First-principles data

According to PBEsol on HSE06 geometries, a N substitutional on O in monoclinic zirconium(IV) oxide (P2_1/c) (charge 0, spin 1/2, on the O site with 3 Zr at a mean 2.09 Å, about C1 symmetry, nucleus: Zr with 6 O at 2.05 to 2.27 Å and 1 N at 2.12 Å, 2.12 Å from the atom with the most spin) (remark: this charge is never the stable one; the isotropic part lacks core polarization) has a b(⁹¹Zr) (axial hf coupling, A∥ = a + 2b) of -0.73 MHz.

At the DFT (PBEsol) level, the band of the O-H stretch of OH bonded to two Al (the higher in wavenumber of 2 such; 2 modes per cell) at the reacting site before the step O-H* + Hf(OMe)4 → O-Hf(OMe)3* + MeOH on hydroxylated α-Al2O3(0001) (15.3 bridging OH/nm²) (cell area 1.4 nm²) (remark: not checked against measurements) shows a per-cell infrared absorption intensity for light polarized normal to the surface of 24 km/mol.

At the r2SCAN meta-GGA level, an O vacancy with added 2 H near the interface of Al2O3 on Si(001) (0.2 Å into the amorphous Al2O3 from interface 1, the upper (001) face of Si against Al2O3) (remark: one site in one model; this method missed its lab check) shows a Si–H interatomic distance, q = 0 of 1.488 Å, a ν̃_harm(Si-H), charge state 0 of 2192 cm^-1, a fundamental Si-H stretch frequency (anharmonic), charge state 0 of 2129 cm^-1, a harmonic Si–²H stretching frequency, charge state 0 of 1577 cm^-1 and an anharmonic Si-D stretching frequency, charge state 0 of 1544 cm^-1.

According to PBEsol on HSE06 geometries, the Cl-S pair (Cl_i–S_Si) in elemental silicon (Q = 0, S = 1/2, point group ~Cs) has a net spin magnetization summed over all Cl sites of 0.02 electrons, a net spin magnetization summed over all S sites of 0.02 electrons and a net spin magnetization summed over all Si sites of 0.96 electrons.